Calculated properties

rhombohedral ZnInGaO4 in R3m, No. 160, cobalt on the gallium site (Co(Ga)), ordered configuration, charge state 0, spin S = 2/2, n_def = 1 × 10²⁰ cm⁻³
functional: PBEsol (partly with r²SCAN force constants) + T-matrix and Boltzmann transport
remark: the same calculation in r2SCAN missed its lab check; leaves out scattering by the defect's spin or reorientation; the real, disordered material conducts heat much less well
average phonon-defect relaxation rate 1/τ at 1.5 THz, mass mismatch only: 0.014 ns⁻¹